Calculated properties

α-quartz SiO2 (P3221), Sn on Si's site next to a vacancy of O, charge -1, spin 1/2, about C1 symmetry, nucleus: O with 2 Si at 1.61 to 1.62 Å, 3.35 Å from the atom with the most spin by PBEsol on HSE06 geometries -> ¹⁷O Fermi contact term -15.9 MHz, A_dip(¹⁷O) (A∥ = A_iso + 2A_dip) -1.24 MHz, ¹⁷O quadrupolar coupling constant CQ -5.30 MHz, spin-up minus spin-down electron count in the atom's Voronoi cell 0.027 electrons
tetragonal (P42/nmc) Hf0.5Zr0.5O2 with Mg on 3.12% of the cation sites and compensating vacancies on 1.56% of the O sites, clamped to the polar phase's (111) plane at +2% biaxial strain, in its own lowest orientation, one quasi-random Zr16Hf15MgO63 cell by HSE06 on r²SCAN+rVV10 geometries (remark: not checked against measurements; the tetragonal cell is distorted, and is tetragonal only on average) -> calculated VBM–CBM gap (counting any defect levels) 5.7 eV
F-for-O substitution in amorphous In-Zn oxide with 1 In to every 3 Zn, at an O site originally bonded to Zn at 1.99 Å, Zn at 2.02 Å, In at 2.13 Å, In at 2.30 Å by DD-PBE0 (remark: a learned potential made the glass; not checked against measurements; one site in one model) -> energy change on filling the oxygen vacancy from ½F₂ (charge 0 before and +1 after, Fermi level at the conduction band edge, negative if favourable) -3.71 eV, energy change on filling the oxygen vacancy from ½F₂ (charge +2 before and +1 after, Fermi level at the conduction band edge, negative if favourable) -4.06 eV
the gas-phase dissociative ionization e⁻ + BMe3(NH3) → BMe3 + NH3⁺ + 2 e⁻ by B2GP-PLYP-D3(BJ)//ωB97X-D3(BJ) (remark: not checked against measurements) -> thermochemical threshold at 0 K 10.55 eV
a-In-Ga-O (In:Ga = 2:1) containing an O_i defect, at a site where it rests at charge 0 as a peroxide ion, with O bonded to In at 2.26 Å, In at 2.35 Å, and O bonded to Ga at 1.93 Å, In at 2.21 Å, In at 2.40 Å by DFT (r2SCAN) (remark: a learned potential made the glass; not checked against measurements, and a related check on crystals missed; a single hole may be bound too weakly; one site in one model; includes a lasting rearrangement of the glass) -> (-/2-) double acceptor level below the conduction band 1.01 eV, (-/2-) double acceptor level above the valence band 0.54 eV
rupture of the Si–N linkage of SiF₃-NHSiH₃, a molecular model of silicon nitride, by HF together with HCl in aqueous medium, 3 further explicit waters, etchant at 1 mol/L, its parts already together, associative path by ωB97M-V/SMD//B3LYP-D4 (remark: this method missed its lab check) -> relative Gibbs energy of the pre-reactive complex (25 °C, separated reactants as zero) 23.7 kJ/mol, Gibbs free energy of the first transition state (Si-F bond formation) relative to the separated reactants at 25 °C 33.0 kJ/mol, ΔG(INT1, adduct) at 25 °C relative to separated reactants 18.6 kJ/mol, relative free energy at 25 °C of the adduct formed as the second intermediate, with the sum of the isolated reactants set to zero -26.8 kJ/mol, third transition-state free energy at 25 °C for silicon–oxygen bond formation with hydrogen transfer, referenced to infinitely separated reactants -19.7 kJ/mol, relative Gibbs energy of intermediate 3 (adduct, 25 °C, separated reactants = 0) -49.1 kJ/mol
reaction between adsorbed H₂O and one oxygen adatom forming 2 surface-bound OH species on the (111) face of copper by r²SCAN+rVV10//rev-vdW-DF2 (remark: not checked against measurements) -> reaction energy with each species adsorbed separately -0.78 eV
B-doped wurtzite Al₀.₆₇Sc₀.₃₃N with B on 8.33% of cation sites, (0001) film at 0% biaxial strain, one quasi-random Al28Sc16B4N48 cell, uniform polarization reversal through the layered hexagonal structure by HSE06 on r²SCAN+rVV10 geometries -> calculated VBM–CBM gap (at the transition state) 2.6 eV
layered hexagonal (held flat) Al0.67Sc0.33N with Ga on 8.33% of the cation sites, clamped to the wurtzite phase's (0001) plane at -3% biaxial strain, one quasi-random Al28Sc16Ga4N48 cell by HSE06 on r²SCAN+rVV10 geometries (remark: not checked against measurements) -> energy difference from the wurtzite film, E − E_film(wurtzite) 475.9 meV per formula unit
amorphous mixed oxide of indium, gallium and zinc in the atomic proportions 1:4:1, O atom (bonded to 1 In and 2 Ga at 1.83 to 2.16 Å) (the higher in coupling of 2 such), defect-free, quenched sample 1 by DFT (r2SCAN) (remark: such values missed their lab check; a learned potential made the glass) -> ¹⁷O quadrupole coupling constant (C_Q) 5.41 MHz, electric-field-gradient (EFG) asymmetry η 0.32
solid ZnF₂ (P42/mnm), etch reaction ZnF2(s) + 2 H(Me2amd)(g) → Zn(Me2amd)2(g) + 2 HF(g) (Me2amd = N,N'-dimethylacetamidinate) by rev-vdW-DF2//r²SCAN+rVV10 (remark: only r2SCAN+rVV10 has a lab check's verdict) -> overall reaction energy per removed atom 2.22 eV
one Mo atom on a free-standing trigonal-prismatic (1H) NbS₂ monolayer missing one S atom from its upper face by rev-vdW-DF2 (remark: not checked against measurements; a trap on the path costs more to leave; from below, a trap on the path costs more to leave) -> through-layer migration barrier for an atom landing on the upper face, relative to its landing site 1.47 eV, penetration barrier from below, relative to the landing site 1.52 eV
abstraction RhCl(CO)₂(g) + CH₃(g) → Rh(CO)₂(g) + CH₃Cl(g) by transition-state theory with Eckart tunneling on PW6B95-D3(BJ)//ωB97X-D3(BJ) (remark: not checked against measurements; the pair may be trapped as a complex) -> log10 k at 100 °C (high-pressure limit, k in cm³ molecule⁻¹ s⁻¹) -16.5, log10 k at 200 °C (high-pressure limit, k in cm³ molecule⁻¹ s⁻¹) -15.9, log10 k at 300 °C (high-pressure limit, k in cm³ molecule⁻¹ s⁻¹) -15.4, log10 k at 400 °C (high-pressure limit, k in cm³ molecule⁻¹ s⁻¹) -15.1
sulfur–strontium neutral-atom pair in isolation, lowest electronic state found, head-on collision, by centre-of-mass energy by scalar-relativistic LDA (remark: not checked against measurements) -> apsis of the collision at 1000 eV 0.528 Å, apsis of the collision at 3000 eV 0.3531 Å
silicon (Si), S substitutional (SSi), net spin 1 μB at charge +1 and 0 μB at charge 0 by DD-r²SCAN -> configuration-coordinate difference ΔQ between the q = +1 and q = 0 equilibrium geometries 0.35 amu^½ Å, maximum atomic displacement between charge states +1 and 0 0.02 Å
gas-phase dissociative ionization e⁻ + ZnMe(dmae) → ZnMe + dmae⁺ (rearranged) + 2 e⁻, dmae: 2-dimethylaminoethoxo by PBE0-D3(BJ)//ωB97X-D3(BJ) (remark: not checked against measurements) -> thermochemical threshold at 0 K 8.98 eV